formula; case; functional; remark; result
interstitial N at the coincidence interface of C54 TiSi2(001) with N-terminated TiN(111); area per solute 1.38 nm², commensurate at 7:19 surface cells, twist angle of 4.2°, in-plane strains of -3.1% and -3.6% in TiN, lattice axes labelled a < b < c; r2SCAN; "not checked against measurements; an idealized interface, with no sites tried inside the TiN; may depend strongly on the coverage; the host has moments that may be an artifact; the conductor would break within itself first; the fracture surfaces are metastable"; free-surface segregation energy from an interstitial site in bulk TiSi2 (negative if bound), solute on the TiN fracture surface -0.29 eV
interstitial N at the coincidence interface of C54 TiSi2(001) with N-terminated wurtzite AlN(000-1); area per solute 0.79 nm², commensurate at 4:9 surface cells, twist angle of 0.1°, in-plane strains of 2.5% and 1.9% in AlN, lattice axes labelled a < b < c; r2SCAN; "not checked against measurements; an idealized interface, with no sites tried inside the AlN; on the faces it's nearly two separate defects; the fracture surfaces are metastable; may depend strongly on the coverage; the conductor would break within itself first; includes a transfer of charge that parted faces wouldn't have"; free-surface segregation energy from an interstitial site in bulk TiSi2 (negative if bound), solute on the AlN fracture surface -0.90 eV